Calculated properties

[r²SCAN] MgY4S7 (space group Cm): strongest Raman line = 337 cm-1, strongest Raman line percent of area = 10, strongest Raman line efficiency = 88 ×10⁻⁹ per cm per sr, total Raman efficiency = 840 ×10⁻⁹ per cm per sr, mean electronic permittivity = 6.23